Zr2Be2I (P63/mmc) by r2SCAN => volume 18.1 A^3/atom
Cu5Sb4Te5 (Imm2) by r2SCAN => volume 28.0 A^3/atom
BeZrN2 (P3m1) by r2SCANh => volume 10.6 A^3/atom
Sr3Al10Si2 (I4/mmm) by r2SCAN => volume 21.5 A^3/atom
Cs2KSiF7 (P4/mbm) by r2SCAN+rVV10 => volume 17.7 A^3/atom
Zr5Bi3O (P63/mcm) by r2SCAN => volume 20.9 A^3/atom
MgAu2SnO4 (C2/c) by r2SCAN => volume 13.4 A^3/atom
ZrV2O7 (Pa-3) by r2SCAN => volume 17.7 A^3/atom